Q: What does HSE06+SOC give for n-type carriers in cubic barium chloride?
A: The Seebeck coefficient α for a doping density of 1e+18/cm³ at 600 K is -673 μV/K, the Seebeck coefficient α for a doping density of 1e+19/cm³ at 600 K is -475 μV/K, the Seebeck coefficient α for a doping density of 1e+20/cm³ at 600 K is -282 μV/K and the Seebeck coefficient α for a doping density of 1e+21/cm³ at 600 K is -116 μV/K.